Simulation summary

gaseous P(SH)3, name: tris(sulfanyl)phosphine by binary-encounter-Bethe (BEB) theory on Hartree-Fock orbitals with an ωB97M-V threshold (remark: not checked against measurements) => total EI cross section (10 eV) 0.290 Å², total EI cross section (12 eV) 1.24 Å², total EI cross section (15 eV) 3.37 Å², total EI cross section (20 eV) 7.11 Å², total EI cross section (30 eV) 11.8 Å², total EI cross section (50 eV) 14.9 Å²
homogeneous gas reaction TiF₄ + H → TiF₃ + HF (abstraction by H) by CCSD(T)//ωB97X-D3(BJ) (remark: the same calculation in ωB97M-V missed its lab check on transition metals' reaction enthalpies) => enthalpy of reaction at 298 K -21.5 kJ mol⁻¹
gadolinium-doped wurtzite GaN (16.7% of cation sites), (0001) film, ε_xx = ε_yy = 0%, single SQS cell (Ga₄₀Gd₈N₄₈), single ferroelectric domain by GGA-PBEsol (remark: the same calculation in r2SCAN+rVV10 missed its lab check) => d33,f (clamped film, out-of-plane) 4.43 pm/V
hydroxylated monoclinic HfO2(-111), with 2.3 terminal OH and 2.3 bridging OH per nm², N atom (bonded to C and N, and to Hf of the surface) of intact adsorbed 1,2,4-triazole, coverage 0.76 per nm² by r2SCAN+rVV10 => length of the N–C bond 1.33 Å, N-N bond distance 1.35 Å, adsorbate–surface N–Hf bond length 2.34 Å, z − z(top heavy atom of the adsorbate-free surface) 0.5 Å
amorphous InGaO_x (In/Ga = 1/2), 12 O atoms (those within 4 Å of the defect) at an O vacancy holding one H (charge +1; as H on metal; the missing O was bonded to 2 In and 2 Ga; nearest metals Ga at 1.8 Å, Ga at 2.2 Å, In at 2.3 Å, In at 2.7 Å and Ga at 3.5 Å) by r²SCAN (remark: not checked against measurements; a learned potential made the glass; includes a lasting rearrangement of the glass; without the cell's charged background, about 0.2 eV higher per unit of positive charge) => mean initial-state ΔE_B(O 1s) relative to the same atoms with no defect 0.11 eV
decomposition of adsorbed SiH(CH₃)₃ to adsorbed SiH(CH₃)₂ and adsorbed CH₃ on Ru(0001) with 11.8 preadsorbed Si atoms per nm², cell cross-section 1.02 nm^2 by rev-vdW-DF2 (remark: this method missed its lab check on clean surfaces' barriers; the barrier may be too high, as the path starts above the reactants' lowest state; counts from the reactant's rearranged layer; the top may be too high, as its layer is in a higher form than the reactant's; the clean surface's value is doubtful; it binds differently on the clean surface) => ΔΔE_TS (covered − clean, each vs. gas phase) 0.52 eV
L12 Al₃Sc, In substituting for Sc by GGA-PBEsol (remark: not checked against measurements) => diagonal component of the isotropic elastic dipole tensor, P_11 = P_22 = P_33 (positive for lattice expansion) 5.5 eV
clean (110) facet of W, reaction CH3S* → CH3* + S* at a full inhibitor layer of methanethiol (bound by MeSH → CH3S* + ½ H2; 8.1 per nm²), simulation cell cross-section 1.48 nm² by transition-state theory on rev-vdW-DF2//r2SCAN+rVV10 (remark: r2SCAN+rVV10 missed its lab check on layers' densities and losses; a higher saddle may lie on the way; other bonds change too) => Arrhenius parameter E_a for the forward rate constant at 250 °C 0.79 eV, log10 of the forward reaction rate constant in s⁻¹, T = 250 °C 5.5, base-10 logarithm of the per-site forward rate in s⁻¹ at 250 °C, assuming no reverse reaction 5.5
polar orthorhombic (Pca21) Hf₀.₅Zr₀.₅O₂, (001) layer strained biaxially by +1%, random alloy modelled by a single Hf₁₆Zr₁₆O₆₄ SQS, no domain walls, long axis as 1 and polarization direction as 3, fluorite taken as the nonpolar reference by r2SCAN+rVV10 (remark: not checked against measurements) => stiffness matrix element C11 344 GPa, stiffness matrix element C22 394 GPa, stiffness matrix element C33 374 GPa, stiffness matrix element C23 121 GPa, stiffness matrix element C13 97 GPa, stiffness matrix element C12 122 GPa
isolated neutral F–Hf atom pair, lowest electronic state found, classical scattering, repulsive part of the potential, vs. center-of-mass energy by scalar-relativistic ωB97M-V (remark: not checked against measurements) => σ_m at 100 eV 2.90 Å², σ_m at 300 eV 1.80 Å², σ_m at 1000 eV 0.958 Å², σ_m at 3000 eV 0.472 Å²
amorphous In-Ga-Zn oxide (In:Ga:Zn = 5:1:6), 11 O atoms (those within 4 Å of the defect) at an O vacancy (charge +2; the missing O was bonded to 2 In and 2 Zn; nearest metals Zn at 2.0 Å, Zn at 2.4 Å, In at 2.4 Å, In at 2.7 Å and Zn at 3.0 Å) by r²SCAN (remark: not checked against measurements; a learned potential made the glass; without the cell's charged background, about 0.2 eV higher per unit of positive charge) => mean initial-state ΔE_B(O 1s) relative to the same atoms with no defect 0.27 eV
aqueous reaction with reactants HF and GeH(OH)₂(GeH₃) and products H₂ and GeF(OH)₂(GeH₃), solutes in molecular (undissociated) form, 1 M in pure water, implicit solvation only by ωB97M-V/SMD//B3LYP-D4 (remark: checked against only a few measurements; the continuum hydrates HF too weakly) => reaction Gibbs energy Δ_rG at 25 °C -57.3 kJ mol⁻¹, change in electronic energy on reaction -54.0 kJ mol⁻¹